Simulation summary

compound, symmetry, system, method, remark, result
bare Cu(111), -, "reaction Hf(NMe2)4 → C8H23HfN4* + H* (by C-H scission; Hf(NMe2)4 = tetrakis(dimethylamido)hafnium) at a full inhibitor layer of acetic acid (bound by AcOH → C2H3O2* + ½ H2; 6.7 per nm²), less one molecule per cell,, 1.48 nm² cell", r2SCAN+rVV10, "not checked against measurements; a product has no bond to the surface, and might desorb", adsorbed-product state energy with respect to the isolated reactants 0.13 eV
ZnO, -, "Ga incorporated on the Zn sublattice, defects of charge +1 at 1×10²⁰ cm⁻³, 300 K, single-mode relaxation time approximation, no scattering by free electrons or holes", r2SCAN + T-matrix and Boltzmann transport, this method missed its lab check on dopants that give free carriers; the defect's scattering is probably a little low, frequency at which the cumulative κL reaches 50% of its total 2.2 THz; phonon mean free path (MFP) at which cumulative κ reaches 50% of the total 110 nm
Ru(OH)2 + O⁺ + 2e⁻ channel in the electron ionization of gas-phase RuO(OH)2, -, -, CCSD(T)//ωB97X-D3(BJ), not checked against measurements; a large triples correction; a ground state's spin is unsure, minimum energy thermochemically required for the reaction at 0 K 18.21 eV
OH-terminated amorphous SiO2 (4.1 OH nm⁻²), -, "band of the symmetric C-H stretch of CH2 bonded to C and N (mixed with the symmetric C-H stretch of CH3 bonded to N; 2 modes per cell) at the reacting site before the step O-H* + O-Hf(NEtMe)3* → (O)2Hf(NEtMe)2* + HNEtMe (earlier: Hf(NEtMe)4 binds at O-H and loses NEtMe as HNEtMe), A_cell = 1.5 nm²", r2SCAN+rVV10, "not checked against measurements; one small patch, and a learned potential made the glass", out-of-plane IR intensity per cell 74 km/mol
"amorphous SiO2 (OH/Si = 1/6, modeled as Si36O75H6)", -, "reaction Si-O + HF → Si-F + H-O of one molecule with one Si-O bond, at the TS for cleavage of one typical Si–O bond (length 1.62 Å, Si–O–Si angle 142°, Si center bound to 4 O, departing O to 2 Si)", r2SCAN+rVV10, the glass is a bond-switching model, ν_imag (rest of the glass frozen) 174 cm⁻¹; r(Si_attacked–O_leaving) 1.75 angstrom; internuclear distance r between the attacked silicon and the fluorine of the attacking molecule 2.04 angstrom; r(F_mol···H_transferred) 1.29 angstrom; internuclear distance r from the migrating H to the leaving-group O 1.08 angstrom
a-InGaZnO4 obtained at a quenching rate of 3 K ps⁻¹, -, "In atom (neighbours O at 2.07, 2.11 and 2.18 Å; H at 1.70 Å; nearest metal Ga at 3.32 Å; 1.7 Å from the defect) at interstitial H (charge -1; as H on metal; nearest metals In at 1.7 Å, Zn at 2.5 Å, Ga at 2.7 Å, Ga at 2.7 Å and Ga at 3.6 Å)", r2SCAN ΔSCF, "not checked against measurements; a learned potential made the glass; usually not the lowest form at this charge; includes a lasting rearrangement of the glass; without the cell's charged background, about 0.2 eV higher per unit of positive charge", In 3d binding energy relative to the average for indium in the defect-free film 0.55 eV
Sn at the (10-11)[1-210] symmetric tilt grain boundary of hcp Ru, -, one impurity atom per 0.66 nm², PBEsol, only its sign in r2SCAN was checked against measurements, "free-surface minus interface segregation energy per solute atom (Rice-Wang, negative = embrittling), with the most stable site on either fracture surface -2.52 eV"
amorphous Si3N4 with 4.3×10¹⁴ cm⁻² NH2 and 4.3×10¹⁴ cm⁻² NH, -, "RuO4 adsorbed on a full inhibitor layer of acetic acid (bound by AcOH + NH2* → C2H3O2* + NH3; 4.3 per nm²), less one molecule per cell,, slab cell with a surface area of 1.16 nm²", transition-state theory on HSE06-D3(BJ)//r2SCAN+rVV10, not checked against measurements; one patch of a glass that a learned potential made; the slab has a lower form; with estimated vibrations, "Ea(molecular desorption, 250 °C) in the Arrhenius rate law 0.51 eV; log10[k_des,mol (s⁻¹)] at 150 °C 9.2; log10[k_des,mol (s⁻¹)] at 250 °C 10.4; log10[k_des,mol (s⁻¹)] at 350 °C 11.2"
Si, -, "substitutional B adjacent to substitutional Zn, spin-polarized, total moment 0 μB at charge state -1 and 1 μB at charge state -2", HISS, the pair isn't bound at some charges; such values missed their lab check, "vertical optical emission energy, conduction band to defect, charge -1 before capture 0.06 eV; vertical defect-to-conduction-band transition energy, initial charge -2 0.70 eV; vertical optical emission energy, defect to valence band, charge -2 before capture 0.72 eV; vertical photoionisation energy for hole release from charge state -1 1.36 eV"
"wz-AlN:Ca,Si with 8.33% Ca and 8.33% Si as percentages of all cation sites", -, "(0001) film, εxx = εyy = +3%, single SQS cell (Al40Ca4Si4N48)", r2SCAN+rVV10, not checked against measurements, ε⊥(0) relative to c at fixed strain 9.11; ε∥(0) for E ∥ c at fixed strain 10.47
an isolated pair of neutral Na and Cu atoms, -, "lowest electronic state found, relative to the separate atoms", scalar-relativistic LDA, not checked against measurements, interaction energy at a separation of 1.6 Å 1.643 eV; interaction energy at a separation of 1.8 Å -0.432 eV; interaction energy at a separation of 2 Å -1.444 eV; interaction energy at a separation of 2.2 Å -1.905 eV
cubic Rh, No. 225, "B step edge (close-packed, triangular microfacet) on the (111) face, obtained from the unreconstructed stepped (221) surface with single-layer steps and 7.7 Å terraces", LDA on rescaled PBEsol geometries, such dipoles came out smaller than the few measured ones, electric dipole moment of one repeat length of step (positive for work function change ΔΦ < 0) 0.191 D
a-Al2O3 with a surface OH coverage of 7.2 per nm², -, "reaction MoCl5 → MoCl4* + Cl* at a full inhibitor layer of pivalic acid (bound by tBuCOOH + OH* → C5H9O2* + H2O; 3.6 per nm²), less one molecule per cell,, slab cell with a surface area of 1.11 nm²", optB88-vdW//r2SCAN+rVV10, "not checked against measurements; a surface atom is drawn up, over an unknown barrier; in the adsorbed product the ligand only bridges to the surface; one patch of a glass that a learned potential made; other bonds change too; the slab has a lower form", adsorbed-product state energy with respect to the isolated reactants -2.17 eV
O vacancy near the interface of HfO2/SiO2 on the Si(110) substrate, -, "in amorphous SiO2, 2.5 Å from interface 1 with the upper Si(110) face, site coordinated by 2 Si", HISS, one site in one model; shallow levels aren't counted, charge state of lowest formation energy over the whole Si band gap 0.00 e
B solute at the Σ9 (114)[1-10] STGB in bcc W, -, "interstitial site, solute coverage 2.35 atoms/nm²", PBEsol + Landauer transport, the same calculation in r2SCAN missed its lab check on pure metals' clean boundaries; may not be converged, "added area-specific resistance vs. the undoped boundary -0.060 fΩ m²; AR 1.17 fΩ m²; ⟨R⟩, average electron reflection probability 52.6 %; areal Landauer conductance 0.4508 ×10¹⁵ S/m²"
reactant complex of the gas-phase protolysis MoH2Cp2 + HCOOH → MoH(HCOO)Cp2 + H2, -, singlet state, PBE0-D3(BJ)//ωB97X-D3(BJ), not checked against measurements, relative enthalpy at 298 K (vs. separated reactants) -40.9 kJ mol⁻¹
"PH3 on the chlorinated monoclinic HfO2 (-111) surface (Cl: 2.3 terminal, 6.9 bridging per nm²)", -, "non-dissociative adsorption, θ = 0.76 nm⁻²", r2SCAN+rVV10, -, "d_min(P_ads···Cl_surf), nonbonded 3.60 angstrom; largest Δd(P-H) on adsorption -0.002 angstrom"
single gas-phase pair of neutral As and Cd atoms, -, "lowest electronic state located, positive if the negative end points away from Cd", scalar-relativistic r2SCAN, -, μ at 1.3 Å separation 0.71 D; μ at 1.4 Å separation 1.15 D; μ at 1.5 Å separation 1.56 D; μ at 1.6 Å separation 1.95 D; μ at 1.8 Å separation 2.65 D; μ at 2 Å separation 3.20 D
ionization of [AsCl(OH)2] in water to its conjugate base [AsOCl(OH)]⁻ and H⁺, -, -, ωB97M-V/SMD//B3LYP-D4 with 12 explicit outer waters plus a DLPNO-CCSD(T) correction found without them, the same calculation in ωB97M-V/SMD missed its lab check; the method's mean absolute error on like measurements is 1.9 log units, pKa value at 25 °C 6.2
"one Pt atom adsorbed on a freestanding 1H-MoS2 monolayer bearing one upper-surface V_S, at 6% biaxial tension", -, at the transition state for crossing the sheet, r2SCAN+rVV10, -, structural deformation energy of the sheet 2.07 eV
substitutional P on the Se site of freestanding single-layer Janus MoSSe (2H phase), -, -, HSE06, "such sites, shapes and spins missed their lab check", "distance from P to the nearest Mo atom, charge state q = -1 2.43 angstrom; QB(P) at q = -1 -0.51 e"
"AlMe2Cl adsorbed on bare Ge(111), with adatoms and rest atoms (2×2)", -, "non-dissociative adsorption, θ = 0.60 nm⁻²", HSE06-D3//r2SCAN+rVV10, "the same calculation in r2SCAN+rVV10 missed its lab check; counts from the monomer, though the vapour can be largely dimers", "energy of adsorption, negative when adsorption is favorable -1.30 eV"
"Si0.5Ge0.5 (001) 2x1, clean, fully strained to Si, in-plane strain −2.0%", -, "reaction SiH2Cl2(g) → SiHCl2* + H* (dissociative adsorption; SiHCl2 goes to the Si atom and H to the Ge atom) at the two atoms of one dimer (bare Si and bare Ge), lateral cell area of 2.36 nm²", r2SCAN+rVV10, one random arrangement of the alloy, "zero-point correction to Ea from the adsorbed state -0.04 eV; change in the transition-state energy on including ZPE, versus separated reactants -0.03 eV; ΔE_ZPE of adsorption, prior to reaction 0.01 eV; ZPE correction to the reaction energy, separated reactants → product 0.01 eV"
nitrided SiO2/4H-SiC (polar faces), -, C atom (bonded to 1 C at 1.65 Å and 3 Si at 1.92 to 1.93 Å; bonded to the added C; 6.3 Å into the 4H-SiC from the interface at the Si face (0001) of 4H-SiC) at C on Si's site (charge 0; 5.8 Å into the 4H-SiC from the interface at the Si face (0001) of 4H-SiC) in a stack, PBEsol ΔSCF on HSE06 geometries, atoms' shifts narrowly missed their lab check; one small model of the interface, "ΔEB(C 1s) relative to the mean EB inside the 4H-SiC without the defect 0.62 eV; C 1s core-level shift in the initial-state approximation, relative to the average for atoms inside the 4H-SiC in the absence of the defect 0.72 eV; C 1s final-state shift with respect to the mean line in the interior of pristine 4H-SiC -0.10 eV"
SiI3N(C(CH3)(NCH3))(CH3) adsorbed on Ni/Si-terminated NiSi(111), -, -, rev-vdW-DF2, "a lower, chelated state may have been missed; some starts fell apart, so it may be short-lived", nearest-neighbour N_ads–Si_surf distance 1.77 angstrom; nearest-neighbour C_ads–Si_surf distance 2.08 angstrom; nearest-neighbour I_ads–Si_surf distance 3.03 angstrom; maximum C–N bond distance in the adsorbate 1.52 angstrom; d(C–C) in the adsorbate 1.53 angstrom; N-Si bond length of the adsorbed species 1.72 angstrom
monoclinic ZrO2, No. 14, "Si incorporated on the Zr sublattice, ground-state structure at each charge state q", r2SCAN, not checked against measurements, lowest eigenvalue of the elastic dipole tensor in charge state 0 (positive for lattice expansion) -5.3 eV; second-largest principal component of the elastic dipole tensor for charge state 0 (positive if the defect expands the lattice) 0.6 eV; largest eigenvalue of the defect force-dipole tensor at charge 0 (positive when the defect expands the lattice) 10.0 eV
Al(acac)(CH3)* on Al/Ir-terminated IrAl(110), -, acac: acetylacetonate, RPBE//rev-vdW-DF2, the same calculation in rev-vdW-DF2 missed its lab check, "E_form using solid Al and CH4, H2O and H2 gases as references 4.75 eV"
"Ta(CH3)3Cl2 + SiH2 → Ta(SiH2Cl)(CH3)3Cl (insertion, gas phase)", -, -, collision theory for hard spheres 5 Å across, "not checked against measurements; no saddle was found, and the real rate may be far lower; may be far slower at low pressure", base-10 logarithm of an upper limit to the limiting high-pressure rate constant k∞ in cm³ molecule⁻¹ s⁻¹ at 100 °C -9.4; base-10 logarithm of an upper limit to the limiting high-pressure rate constant k∞ in cm³ molecule⁻¹ s⁻¹ at 200 °C -9.3; base-10 logarithm of an upper limit to the limiting high-pressure rate constant k∞ in cm³ molecule⁻¹ s⁻¹ at 300 °C -9.3; base-10 logarithm of an upper limit to the limiting high-pressure rate constant k∞ in cm³ molecule⁻¹ s⁻¹ at 400 °C -9.2
an isolated pair of neutral Ca and Bi atoms, -, "lowest electronic state found, relative to the separate atoms", scalar-relativistic ωB97M-V, not checked against measurements, interaction energy at a separation of 0.7 Å 769.0 eV; interaction energy at a separation of 0.8 Å 473.6 eV; interaction energy at a separation of 0.9 Å 305.6 eV; interaction energy at a separation of 1 Å 203.9 eV
"amorphous Si2N2O (1.7 NH2/nm², 3.4 OH/nm², 3.4 NH/nm²)", -, "reaction N-H* + Ru(tmm)(CO)3 → N-Ru(CO)3(tmm·H)* (Ru(tmm)(CO)3 = tricarbonyl(trimethylenemethane)ruthenium), slab cell with a surface area of 1.18 nm²", rev-vdW-DF2//r2SCAN+rVV10, r2SCAN+rVV10 missed its lab check on barriers; a lower path may exist; its edge-sharing tetrahedra may be unusually reactive; one patch of a glass that a learned potential made; the slab has a lower form, "surface reaction barrier starting from the adsorbed state 1.47 eV; transition-state level, with the zero of energy at the separated reactants 0.83 eV"
reaction Mo(N(CH3)2)* + H* → Mo* + HN(CH3)2* on Si-terminated hexagonal MoSi2(10-11), -, -, RPBE//rev-vdW-DF2, this method puts whole depositions too far uphill, ΔE_rxn (species adsorbed separately) 0.89 eV
the gas-phase dissociation AsMe2(NHMe) → AsMe(NHMe) + CH3, -, -, B2GP-PLYP-D3(BJ)//ωB97X-D3(BJ), not checked against measurements, bond dissociation energy (BDE) at 0 K 2.52 eV